First-principles data

## F-decorated V_As near the interface between Al2O3 and cation-terminated In0.5Ga0.5As(001), 2.0 Å into the In0.5Ga0.5As from interface 1, the upper cation-terminated (001) face of In0.5Ga0.5As against Al2O3
HSE06 hybrid DFT results
remark: one site in one model; one charge is only metastable; its depth differs with its charge; this method missed its lab check
E_t − E_v (+1/0), In0.5Ga0.5As: -0.02 eV

## an In vacancy near the interface of pseudomorphic In0.5Ga0.5As on InP(001), 3.7 Å into the InP from interface 1, at a site bonded to 4 P
HSE06 hybrid DFT results
remark: one site in one model; a metastable level; this method missed its lab check
E_t − E_v (-2/-3), In0.5Ga0.5As: 0.48 eV
depth of the (-2/-3) level below the In0.5Ga0.5As conduction band minimum: 0.03 eV
E_t − E_v (-2/-3), InP: 0.95 eV
depth of the (-2/-3) level below the InP conduction band minimum: 0.38 eV